{"compound": "interfacial B in the Cu(111)/Ta-TaN(0001) coincidence interface (Ta-terminated TaN, WC structure type)", "system": "1 solute per 0.66 nm², 4:3 surface unit cell match, twist angle 30°, TaN strain -0.6% and -0.6%", "method": "PBEsol", "remark": "not checked against measurements; an idealized interface, with no sites tried inside the TaN", "energy change on moving the solute from an interstitial site in bulk Cu to the most stable segregation site [eV]": -1.41}
{"compound": "B segregant at the Al-terminated Cu(111)/α-Al2O3(0001) coincidence interface", "system": "most open Cu site, solute density 1/0.72 nm⁻², coincidence cell 13:4, twist 13.9°, ε(Al2O3) = -4.2%, -4.2%", "method": "r2SCAN", "remark": "not checked against measurements; an idealized interface, with no sites tried inside the Al2O3; the cell's two interfaces act on each other across the thin layer; a lower, rearranged form isn't counted", "impurity segregation energy, bulk Cu interstitial site as zero (negative = exothermic segregation) [eV]": -0.09}
{"compound": "B at the Cu(111)/Ta2N(0001) coincidence interface (trigonal Ta2N, Ta-terminated)", "system": "most stable interstitial site, one solute atom per 0.72 nm², matched at 13:9 surface cells, rotated by 13.9°, Ta2N strained by -1.2% and -1.2%", "method": "r2SCAN", "remark": "not checked against measurements; an idealized interface, with no sites tried inside the Ta2N", "impurity segregation energy, bulk Cu interstitial site as zero (negative = exothermic segregation) [eV]": -1.14}